DFT results

According to PBEsol on HSE06 geometries, nitrogen in an interstitial position in GaInO4Zn (P2/m, #10) (Ga and Zn ordered in rows, charge +2, spin 1/2, about Cs symmetry, nucleus: In with 6 O at 2.10 to 2.39 Å, 3.07 Å from the atom with the most spin, mean of 2 alike) (remark: the sign means little, as η is near 1) has a ¹¹⁵In nuclear quadrupole coupling constant of 186 MHz.